Task: estimate the r2SCAN+rVV10 result for VTeSe (P3m1, trigonal).
Answer: theoretical density 6.10 g cm⁻³, energy above the lowest-energy combination of other phases 100 meV atom⁻¹, energy of cohesion 4.03 eV atom⁻¹ and electronic DOS g(E$_{F}$) 0.64 per eV per atom

Q: What does r²SCAN give for Lu$_{2}$FeCo$_{2}$ (Immm, orthorhombic)?
A: The theoretical density is 10.32 g cm⁻³, the energy above the lowest-energy combination of other phases is 37 meV atom⁻¹, the energy of cohesion is 4.72 eV atom⁻¹ and the electronic DOS g(E$_{F}$) is 0.65 per eV per atom.

Task: estimate the B3LYP result for Cu$_{8}$TiSn$_{3}$S$_{12}$ (P1, triclinic).
Answer: theoretical density 4.25 g cm⁻³ and energy above the lowest-energy combination of other phases 8 meV atom⁻¹

Q: What does r2SCAN+rVV10 give for Ba$_{5}$In$_{2}$O$_{2}$ (C2/m, monoclinic)?
A: The theoretical density is 5.12 g cm⁻³, the energy above the lowest-energy combination of other phases is 59 meV atom⁻¹, the energy of cohesion is 3.95 eV atom⁻¹ and the electronic DOS g(E$_{F}$) is 0.43 per eV per atom.